Simulation summary

amorphous In-Ga-Zn-O (In:Ga:Zn = 3:2:1), Ga atom (bonded to 5 O; 3.98 Å from the defect) at an O vacancy holding one H (charge +1; as H on metal; the missing O was bonded to 2 In, 1 Ga and 1 Zn; nearest metals Ga at 1.8 Å, Zn at 2.1 Å, In at 2.2 Å, In at 2.5 Å and In at 3.4 Å) by DFT (r2SCAN) (remark: not checked against measurements; a learned potential made the glass; without the cell's charged background, about 0.2 eV higher per unit of positive charge; with the core hole its sign may differ) -> Ga 1s binding energy shift without final-state effects, relative to the Ga average in the defect-free film -0.10 eV, initial-state Ga 1s core-level binding energy shift relative to the same atom in the defect-free structure 0.01 eV
amorphous In-Ga-Zn oxide (In:Ga:Zn = 1:2:1), Ga atom (bonded to 4 O; 2.75 Å from the defect) at interstitial H (charge -1; as H on metal; nearest metals Ga at 1.6 Å, Zn at 2.6 Å, Ga at 2.8 Å, Zn at 2.9 Å and In at 3.0 Å) by DFT (r2SCAN) (remark: not checked against measurements; a learned potential made the glass; usually not the lowest form at this charge; includes a lasting rearrangement of the glass; without the cell's charged background, about 0.2 eV higher per unit of positive charge; with the core hole its sign may differ) -> Ga 1s binding energy shift without final-state effects, relative to the Ga average in the defect-free film -0.19 eV, initial-state Ga 1s core-level binding energy shift relative to the same atom in the defect-free structure -0.03 eV
amorphous GaZnO_x (Ga/Zn = 2/1), Ga atom (bonded to 4 O; 3.34 Å from the defect) at an O vacancy with one H 2.2 Å away (charge -1; as H on metal; the missing O was bonded to 2 Ga and 1 Zn; the metals nearest to the vacant site are Ga at 1.2 Å, Zn at 1.9 Å, Ga at 2.4 Å, Ga at 2.7 Å and Zn at 3.1 Å) by DFT (r2SCAN) (remark: not checked against measurements; a learned potential made the glass; metals trap two of the electrons; without the cell's charged background, about 0.2 eV higher per unit of positive charge; with the core hole its sign may differ) -> Ga 1s binding energy shift without final-state effects, relative to the Ga average in the defect-free film 0.24 eV, initial-state Ga 1s core-level binding energy shift relative to the same atom in the defect-free structure 0.12 eV
amorphous Ga-Zn oxide (Ga:Zn = 5:1), Ga atom (with a share of the trapped electrons; neighbours O at 1.84, 1.93 and 2.10 Å; nearest metal Ga at 2.49 Å; 1.67 Å from the defect) at an O vacancy (charge 0; the missing O was bonded to 3 Ga; nearest metals Ga at 1.2 Å, Ga at 1.7 Å, Ga at 2.6 Å, Ga at 3.1 Å and Ga at 3.1 Å) by DFT (r2SCAN) (remark: not checked against measurements; a learned potential made the glass; includes a lasting rearrangement of the glass; with the core hole its sign may differ) -> Ga 1s binding energy shift without final-state effects, relative to the Ga average in the defect-free film 0.21 eV, initial-state Ga 1s core-level binding energy shift relative to the same atom in the defect-free structure -0.45 eV
amorphous In-Ga oxide (In:Ga = 1:2), Ga atom (bonded to 5 O; 3.36 Å from the defect) at an O vacancy (charge +2; the missing O was bonded to 2 In and 1 Ga; nearest metals Ga at 2.0 Å, In at 2.1 Å, In at 2.5 Å, In at 3.0 Å and In at 3.2 Å) by DFT (r2SCAN) (remark: not checked against measurements; a learned potential made the glass; without the cell's charged background, about 0.2 eV higher per unit of positive charge; with the core hole its sign may differ) -> Ga 1s binding energy shift without final-state effects, relative to the Ga average in the defect-free film 0.41 eV, initial-state Ga 1s core-level binding energy shift relative to the same atom in the defect-free structure 0.40 eV
a-InGaZnO4 obtained at a quenching rate of 3 K ps⁻¹, Ga atom (bonded to 4 O; 3.58 Å from the defect) at an O vacancy (charge +2; the missing O was bonded to 1 In, 1 Ga and 1 Zn; nearest metals In at 2.1 Å, Ga at 2.4 Å, Zn at 2.7 Å, Ga at 3.6 Å and Ga at 3.7 Å) by DFT (r2SCAN) (remark: not checked against measurements; a learned potential made the glass; includes a lasting rearrangement of the glass; without the cell's charged background, about 0.2 eV higher per unit of positive charge; with the core hole its sign may differ) -> Ga 1s binding energy shift without final-state effects, relative to the Ga average in the defect-free film 0.21 eV, initial-state Ga 1s core-level binding energy shift relative to the same atom in the defect-free structure 0.25 eV
amorphous InGaO_x (In/Ga = 1/5), Ga atom (bonded to 4 O; to 5 O without the defect; 2.28 Å from the defect) at an O vacancy holding one H (charge +1; as H on metal; the missing O was bonded to 1 In and 2 Ga; nearest metals Ga at 1.7 Å, In at 2.1 Å, Ga at 2.3 Å, Ga at 3.2 Å and Ga at 3.4 Å) by DFT (r2SCAN) (remark: not checked against measurements; a learned potential made the glass; without the cell's charged background, about 0.2 eV higher per unit of positive charge; with the core hole its sign may differ) -> Ga 1s binding energy shift without final-state effects, relative to the Ga average in the defect-free film 0.84 eV, initial-state Ga 1s core-level binding energy shift relative to the same atom in the defect-free structure 0.69 eV
amorphous In-Ga-Zn-O (In:Ga:Zn = 1:4:1), Ga atom (bonded to 4 O; 2.43 Å from the defect) at an O vacancy holding two H (charge +2; as one H on metal and a hydroxyl; the missing O was bonded to 1 In, 1 Ga and 1 Zn; nearest metals Ga at 2.0 Å, In at 2.2 Å, Zn at 2.2 Å, Ga at 3.2 Å and Ga at 3.8 Å) by DFT (r2SCAN) (remark: not checked against measurements; a learned potential made the glass; without the cell's charged background, about 0.2 eV higher per unit of positive charge; with the core hole its sign may differ) -> Ga 1s binding energy shift without final-state effects, relative to the Ga average in the defect-free film 0.41 eV, initial-state Ga 1s core-level binding energy shift relative to the same atom in the defect-free structure 0.41 eV